Computed values

amorphous SiO2 with 4.1 OH/nm², reaction O-H* + HfCl4 → O-HfCl3* + HCl at a full inhibitor layer of (dimethylamino)trimethylsilane (bound by SiMe3(NMe2) + H* → SiC3H9* + C2H7N; 2.8 per nm²), 1.45 nm² cell
functional: optB88-vdW//r²SCAN+rVV10
remark: not checked against measurements; one patch of a glass that a learned potential made; the slab has a lower form
transition-state energy (relative to the separated reactants): 0.65 eV
activation barrier (from the adsorbed state): 1.31 eV
shift of the transition-state energy by the inhibitor (inhibited less uninhibited surface, each at its best site): 1.34 eV
reaction energy (from the separated reactants to the adsorbed products): 0.01 eV
reaction energy (from the separated reactants to the separated products): 0.32 eV